H_i near the m-HfO2(001)/a-SiO2 interface, 3.4 Å inside a-SiO2 from interface 2, coordinated by 1 O (q = +1) or 1 Si (q = -1) | r²SCAN (remark: one site in one model; its depth differs with its charge; the same calculation in HSE06 missed its lab check) | CTL (+1/-1) relative to the m-HfO2 VBM 3.25 eV